Crystal	Space group	Case	Theory	Average volume per atom [Å3/atom]
Cs₂Sn₂Cl₃Br₃	P4̄m2	+3.6% uniaxial deformation along [100]	DFT-LDA	35.5
CoWP	Pnma	+0.5% equibiaxial strain in (001)	DFT (PBE)	12.3